## La2 Pt1 Ru3 (space group R-3m), cell parameters taken from La$_2$Ru$_3$Co
DFT (r2SCAN) results
wavenumber of the lowest-lying optical phonon at the Brillouin zone centre (negative if imaginary): 58.79 cm-1

## ordered BaS$_{0.25}$Se$_{0.75}$ (space group R-3m)
DFT (PBEsol) results
wavenumber of the lowest-lying optical phonon at the Brillouin zone centre (negative if imaginary): 49.94 cm-1
mean high-frequency relative permittivity: 5.378
polarization-averaged long-wavelength refractive index: 2.319
optical birefringence (extraordinary minus ordinary): -0.002

## ordered MgCl$_{1.5}$Br$_{0.5}$ (space group Pmm2)
rVV10 results
wavenumber of the lowest-lying optical phonon at the Brillouin zone centre (negative if imaginary): 48.86 cm-1

## Ca3N2 (space group P-3m1), +1.2% biaxial strain in the (10-10) plane
DFT (PBEsol) results
wavenumber of the lowest-lying optical phonon at the Brillouin zone centre (negative if imaginary): 113.4 cm-1

## Fe1 Ni1 P1 (space group P4/nmm)
SevenNet-l3i5 (machine-learned potential) results
wavenumber of the lowest-lying optical phonon at the Brillouin zone centre (negative if imaginary): 100.5 cm-1

## ordered Cs$_{0.5}$Rb$_{0.5}$LiZnO$_2$ (space group C222)
DFT (PBEsol) results
wavenumber of the lowest-lying optical phonon at the Brillouin zone centre (negative if imaginary): 46.31 cm-1
mean high-frequency relative permittivity: 3.774
polarization-averaged long-wavelength refractive index: 1.943

## ordered In$_{0.25}$Ga$_{0.75}$P$_{0.75}$As$_{0.25}$ (space group Amm2), uniaxial [001] strain of +0.5%
hybrid DFT (HSE06) results
wavenumber of the lowest-lying optical phonon at the Brillouin zone centre (negative if imaginary): 62.91 cm-1

## Cd6 Mg1 Se3 Te4 (space group R3m)
DFT (r2SCAN) results
wavenumber of the lowest-lying optical phonon at the Brillouin zone centre (negative if imaginary): 17.60 cm-1

## N2 Sr1 Ta1 (space group R-3m), cell parameters taken from CaTaN$_2$
DFT (PBEsol) results
wavenumber of the lowest-lying optical phonon at the Brillouin zone centre (negative if imaginary): 144.0 cm-1

## Cu3 Ni4 (space group R3)
SevenNet-0 (machine-learned potential) results
wavenumber of the lowest-lying optical phonon at the Brillouin zone centre (negative if imaginary): 140.3 cm-1

## Ba2RuTaO6 (space group Fm-3m)
DFT (r2SCAN) results
wavenumber of the lowest-lying optical phonon at the Brillouin zone centre (negative if imaginary): 123.4 cm-1

## CdZn7Se2Te6 (space group Pmm2)
DFT (PBEsol) results
wavenumber of the lowest-lying optical phonon at the Brillouin zone centre (negative if imaginary): 30.63 cm-1

## Bi1 La1 Ni1 (space group F-43m)
HISS+SOC results
wavenumber of the lowest-lying optical phonon at the Brillouin zone centre (negative if imaginary): 112.8 cm-1

## Sr2OI2 (space group Ibam), +2% biaxial strain in the (100) plane, other dimensions held
DFT (r2SCAN) results
wavenumber of the lowest-lying optical phonon at the Brillouin zone centre (negative if imaginary): 35.37 cm-1
mean high-frequency relative permittivity: 3.573
polarization-averaged long-wavelength refractive index: 1.890

## wurtzite-derived zinc silicon nitride, biaxially strained by +0.5% in the (001) plane
DFT (r2SCAN) results
wavenumber of the lowest-lying optical phonon at the Brillouin zone centre (negative if imaginary): 144.2 cm-1
mean high-frequency relative permittivity: 4.803
polarization-averaged long-wavelength refractive index: 2.192
experiment: ZnSiN2 (Pna21): refractive index = 2.179 (film, at 676.4 nm, in the basal plane, TE min guided mode, assumed to be n_x)

## La2HfZrGe2 (space group Immm)
hybrid DFT (HSE06) results
wavenumber of the lowest-lying optical phonon at the Brillouin zone centre (negative if imaginary): 73.63 cm-1